AlB2-type yttrium diboride (uniaxially strained by +1% along [11-20]) was studied in r²SCAN, where its D(E) averaged from about 0.2 eV below to about 0.2 eV above E_F equals 0.283 states/eV per atom, its average Fermi velocity equals 6.515 10⁵ m/s, its Drude ħω_p (rms average over x, y and z) equals 5.142 eV, its directionally averaged resistivity–mean free path product equals 12.46 10⁻¹⁶ Ω m², its E_strain equals 1.323 meV/atom and its longitudinal stress in uniaxial tension (+) or compression (−) equals 3.405 GPa.